compound; symmetry; method; remark; ΔEf [eV/atom]
Pb2SSe; P-4m2; HSE06; -; -0.37
CdAl4As4Te; R3m; PET-OMAD-S (machine-learned potential); -; -0.37
In2Pd3; P-3m1; r²SCAN; -; -0.43
Sc2Cu2S3Te; C2; HSE06; doubtful: it includes the strain energy of another functional's geometry; -1.27
GaAgGeS4; I-4; SOGGA; -; -0.44
Mg3SOSe; Cc; SevenNet-l3i5 (machine-learned potential); -; -1.64
LaHTeS; Pm; WC; -; -1.09
CuNO3; R-3c; r²SCAN; -; -0.29
Sr4HfPbO8; P2/m; r²SCAN; -; -2.84
RhPtAl2; P4/mmm; HSE06; -; -1.24
NbPtMo2Se8; Pmm2; PBEsol; doubtful: it includes the strain energy of another functional's geometry; -0.49
SrGaAlS4; P4/nbm; HSE06; -; -1.47
Y2ZnGa; Amm2; r²SCAN; -; -0.56
PbNiScLi; F-43m; RPA@r²SCAN; doubtful: it includes the strain energy of another functional's geometry; -0.45
Hg4MgSeTe4; Imm2; SCAN+rVV10; -; -0.34
SrLaPd2As2; P-3m1; r²SCAN; -; -1.27